{"formula": "step CH3CH2I* → CH2CH2I* + H* on hfac-precovered Rh(111) (1.3 hfac/nm²)", "case": "1.57 nm² cell, hfac: hexafluoroacetylacetonate", "xc": "harmonic transition-state theory on RPBE//rev-vdW-DF2", "remark": "further bonds break past the saddle", "log10 of the forward rate constant in s⁻¹ (200 °C)": 3.2, "log10 of the forward rate constant in s⁻¹ (300 °C)": 4.9, "log10 of the forward rate constant in s⁻¹ (400 °C)": 6.1}
{"formula": "the reaction Al(N(CH3)2)2(acac)* → Al(N(CH3)2)(acac)* + N(CH3)2* on Al/Cu-terminated η2-CuAl(001) (axes b < c < a)", "case": "acac: acetylacetonate", "xc": "harmonic transition-state theory on RPBE//rev-vdW-DF2", "log10 of the forward rate constant in s⁻¹ (200 °C)": 10.2, "log10 of the forward rate constant in s⁻¹ (300 °C)": 10.8, "log10 of the forward rate constant in s⁻¹ (400 °C)": 11.3, "log10 of the backward rate constant in s⁻¹ (300 °C, per site at unit coverages)": 10.2, "log10 of the reaction probability per collision from the gas (300 °C)": -5.1}
{"formula": "the reaction IrCp(CO)* → Ir(CO)* + (Cp)* on Ir(211)", "xc": "harmonic transition-state theory on optB88-vdW//rev-vdW-DF2", "remark": "the same calculation in rev-vdW-DF2 missed its lab check on barriers; an adsorbate's ring lies on the surface, and has nearly left its metal; the barrier may be far too high, as the top wasn't joined to the reactant; no saddle, as the path falls straight to the products", "log10 of the forward rate constant in s⁻¹ (200 °C)": 9.5, "log10 of the forward rate constant in s⁻¹ (300 °C)": 10.1, "log10 of the forward rate constant in s⁻¹ (400 °C)": 10.6}
{"formula": "the reaction RuCp(CO)2* → Ru(CO)2* + (Cp)* on Ru(10-11)", "xc": "harmonic transition-state theory on rev-vdW-DF2", "remark": "this method missed its lab check on barriers; a much lower path may exist; DFT didn't follow the whole path", "log10 of the forward rate constant in s⁻¹ (200 °C)": -1.7, "log10 of the forward rate constant in s⁻¹ (300 °C)": 0.9, "log10 of the forward rate constant in s⁻¹ (400 °C)": 2.7, "log10 of the backward rate constant in s⁻¹ (300 °C, per site at unit coverages)": -4.4}
{"formula": "Co(CH2CHCH2)(CO)* fragmentation step giving Co(CH2CHCH2)* + CO* on a CoSi2(110) slab with an Co/Si mixed termination", "xc": "harmonic transition-state theory on optB88-vdW//rev-vdW-DF2", "remark": "the same calculation in rev-vdW-DF2 missed its lab check on barriers", "log10 of the forward rate constant in s⁻¹ (200 °C)": 10.6, "log10 of the forward rate constant in s⁻¹ (300 °C)": 11.0, "log10 of the forward rate constant in s⁻¹ (400 °C)": 11.3, "log10 of the backward rate constant in s⁻¹ (300 °C, per site at unit coverages)": 1.6}
{"formula": "the reaction MoH2Cp2* → MoHCp2* + H* on Mo(110) precovered with 10.3 CO per nm²", "case": "1.75 nm² cell", "xc": "harmonic transition-state theory on optB88-vdW//rev-vdW-DF2", "remark": "the same calculation in rev-vdW-DF2 missed its lab check on clean surfaces' barriers; an adsorbate's ring lies on the surface, and has nearly left its metal; an adsorbed state may be short-lived; may be too fast, as any rise to the separated fragments isn't counted", "log10 of the forward rate constant in s⁻¹ (200 °C)": 4.4, "log10 of the forward rate constant in s⁻¹ (300 °C)": 5.8, "log10 of the forward rate constant in s⁻¹ (400 °C)": 6.8}
{"formula": "Hf(HCl)(NH)Cl2* fragmentation step giving Hf(NH)Cl2* + HCl* on a HfN(100) slab with an Hf/N mixed termination", "xc": "harmonic transition-state theory on rev-vdW-DF2", "remark": "this method missed its lab check on barriers; freeing the products takes more than this barrier; a reactant or product has no intact minimum; further bonds break past the saddle", "log10 of the forward rate constant in s⁻¹ (200 °C)": 11.1, "log10 of the forward rate constant in s⁻¹ (300 °C)": 11.4, "log10 of the forward rate constant in s⁻¹ (400 °C)": 11.6}
{"formula": "the reaction CH3C(CH3)NC(CH2)NCH(CH2)CH2* → CH3C(CH2)NC(CH2)NCH(CH2)CH2* + H* on Ni/Si-terminated NiSi(010) (axes b < a < c)", "xc": "harmonic transition-state theory on rev-vdW-DF2", "remark": "this method missed its lab check on barriers", "log10 of the forward rate constant in s⁻¹ (200 °C)": 8.9, "log10 of the forward rate constant in s⁻¹ (300 °C)": 9.8, "log10 of the forward rate constant in s⁻¹ (400 °C)": 10.4, "log10 of the backward rate constant in s⁻¹ (300 °C, per site at unit coverages)": 2.0}
{"formula": "surface reaction SiH2Cl2* → SiHCl2* + H* on silicon-terminated TaSi2(10-12) precovered with 7.9 CH3O/nm²", "case": "slab cell with a surface area of 1.53 nm²", "xc": "harmonic transition-state theory on r2SCAN+rVV10//rev-vdW-DF2", "remark": "the same calculation in rev-vdW-DF2 missed its lab check on clean surfaces' barriers; the surface itself rearranges; the layer rearranges into a lower form than its reference; an adsorbed state may be short-lived; it may split as it lands; the layer has a lower arrangement that the search missed; counts from the reactant's rearranged layer; the top may be too high, as its layer is in a higher form than the reactant's; the search may have missed a lower arrangement of the layer; may include a further rebuilding of the surface; the barrier may be too low, as DFT didn't follow the whole path", "log10 of the forward rate constant in s⁻¹ (200 °C)": 4.6, "log10 of the forward rate constant in s⁻¹ (300 °C)": 5.7, "log10 of the forward rate constant in s⁻¹ (400 °C)": 6.6}
{"formula": "reaction SiHCl3* → SiHCl2* + Cl* on Si-terminated IrSi(011) (axes b < a < c) precovered with 2.5 CH2CHCH2 per nm²", "case": "slab cell with a surface area of 1.57 nm²", "xc": "harmonic transition-state theory on rev-vdW-DF2", "remark": "this method missed its lab check on clean surfaces' barriers; the barrier may be too high, as the path starts above the reactants' lowest state; the layer rearranges into a higher form than its reference, and a lower one may exist; the saddle is mainly another motion than the bond's breaking; further bonds break past the saddle", "log10 of the forward rate constant in s⁻¹ (200 °C)": 4.9, "log10 of the forward rate constant in s⁻¹ (300 °C)": 6.1, "log10 of the forward rate constant in s⁻¹ (400 °C)": 7.0, "log10 of the backward rate constant in s⁻¹ (300 °C, per site at unit coverages)": -1.1, "log10 of the reaction probability per collision from the gas (300 °C, if the layer doesn't block it)": -6.8}
{"formula": "surface step PtF6* + B* → PtF5* + BF* on the (111) face of platinum", "xc": "harmonic transition-state theory on rev-vdW-DF2", "remark": "this method missed its lab check on barriers", "log10 of the forward rate constant in s⁻¹ (200 °C, per site at unit coverages)": 8.5, "log10 of the forward rate constant in s⁻¹ (300 °C, per site at unit coverages)": 9.2, "log10 of the forward rate constant in s⁻¹ (400 °C, per site at unit coverages)": 9.8, "log10 of the backward rate constant in s⁻¹ (300 °C, per site at unit coverages)": -17.3}
{"formula": "ligand loss from adsorbed Al(N(CH3)2)3Br to adsorbed Al(N(CH3)2)2Br plus adsorbed N(CH3)2 on D0₂₃ ZrAl3(110) with Al termination", "xc": "harmonic transition-state theory on RPBE//rev-vdW-DF2", "log10 of the forward rate constant in s⁻¹ (200 °C)": 9.5, "log10 of the forward rate constant in s⁻¹ (300 °C)": 10.0, "log10 of the forward rate constant in s⁻¹ (400 °C)": 10.4, "log10 of the backward rate constant in s⁻¹ (300 °C, per site at unit coverages)": -3.3}
{"formula": "the reaction CHCN* → CH* + CN* on Al/Ru-terminated RuAl(110)", "xc": "harmonic transition-state theory on rev-vdW-DF2", "remark": "this method missed its lab check on barriers", "log10 of the forward rate constant in s⁻¹ (200 °C)": 8.3, "log10 of the forward rate constant in s⁻¹ (300 °C)": 9.2, "log10 of the forward rate constant in s⁻¹ (400 °C)": 9.8, "log10 of the backward rate constant in s⁻¹ (300 °C, per site at unit coverages)": 1.1}
{"formula": "the reaction ScCl3* → ScCl2* + Cl* on Al/Sc-terminated Al3Sc(111) precovered with 3.4 CH3CH(CH2)CH3 per nm²", "case": "1.16 nm² cell", "xc": "harmonic transition-state theory on optB88-vdW//rev-vdW-DF2", "remark": "the same calculation in rev-vdW-DF2 missed its lab check on clean surfaces' barriers; the layer rearranges into a higher form than its reference, and a lower one may exist; the saddle has no imaginary mode on a rigid slab; may be too fast, as any rise to the separated fragments isn't counted", "log10 of the forward rate constant in s⁻¹ (200 °C)": 7.5, "log10 of the forward rate constant in s⁻¹ (300 °C)": 8.4, "log10 of the forward rate constant in s⁻¹ (400 °C)": 9.0}
{"formula": "the reaction Mo(NH3)Br3* → Mo(HBr)(NH2)Br2* on Mo/N-terminated β-Mo2N(001)", "xc": "harmonic transition-state theory on r2SCAN+rVV10//rev-vdW-DF2", "remark": "the same calculation in rev-vdW-DF2 missed its lab check on barriers; may include the slab's own magnetism; the barrier may be too low, as DFT didn't follow the whole path; the barrier may be far too high, as the path may not begin at the reactant's lowest pose", "log10 of the forward rate constant in s⁻¹ (200 °C)": -9.9, "log10 of the forward rate constant in s⁻¹ (300 °C)": -5.9, "log10 of the forward rate constant in s⁻¹ (400 °C)": -3.0}
{"formula": "the reaction SiBrCH3* → CH3* + SiBr* on Si-terminated ZrSi2(021) (axes c < a < b)", "xc": "harmonic transition-state theory on rev-vdW-DF2", "remark": "this method missed its lab check on barriers", "log10 of the forward rate constant in s⁻¹ (200 °C)": -1.8, "log10 of the forward rate constant in s⁻¹ (300 °C)": 0.7, "log10 of the forward rate constant in s⁻¹ (400 °C)": 2.4, "log10 of the backward rate constant in s⁻¹ (300 °C, per site at unit coverages)": -4.1}